DFT results

Q: What does r2SCAN+rVV10 give for the strontium copper germanide SrCuGe$_{3}$ (No. 107)?
A: The ρ$_{calc}$ is 6.23 g cm⁻³, the energy above the convex hull of competing phases is 28 meV/atom, the cohesive energy is 4.01 eV per atom and the total density of states (TDOS) at E$_{F}$ is 0.20 per eV per atom.

Q: What does r2SCAN+rVV10 give for the lanthanum gallium germanide La$_{3}$Ga$_{4}$Ge$_{4}$ (No. 10)?
A: The shear modulus G is 53 GPa and the modulus of elasticity is 127 GPa.